Simulation summary

Rb2ZnSb2Te5 (space group P21/m) by HSEsol (remark: the crystal is unstable) → energy liberated on incorporation of O$_{2}$ 4.43 eV per molecule
monoclinic Ir$_{2}$AsP$_{3}$ (space group P2$_{1}$) by r2SCAN+rVV10 (remark: the crystal is unstable) → energy liberated on incorporation of O$_{2}$ 5.15 eV per molecule
orthorhombic Ba$_{2}$Sb$_{2}$Te$_{5}$ (space group P2$_{1}$2$_{1}$2$_{1}$) by HSEsol (remark: the crystal is unstable) → energy liberated on incorporation of O$_{2}$ 4.96 eV per molecule
trigonal HgSeS$_{3}$ (space group P3$_{1}$) by DFT-r2SCAN (remark: the crystal is unstable) → energy liberated on incorporation of O$_{2}$ 3.25 eV per molecule